Crystal & Case & Method & Remark & Segregation energy from its most stable site in bulk Ir (negative if bound) (mean per solute atom) [eV] \\
\hline
C at the (3 $\bar{4}$ 0)/(2 $\bar{1}$1 10) Σ75 asymmetric GB (52.2°) of fcc Ir & lowest-energy solute arrangement identified, 5.41 per nm² & GGA-PBEsol & not checked against measurements; the solute changed the boundary's structure & -1.69 \\